First-principles data

Calculations on MgCd$_2$Zn$_2$O$_5$ (I$\bar{4}$m2) with DFT-LDA yield a calculated band gap of 0.4 eV.
With PET-MAD-S 1.6 (machine-learned potential), we obtain for Cs$_2$ScAgF$_6$ (Fm$\bar{3}$m) a volume of 18 A^3/atom.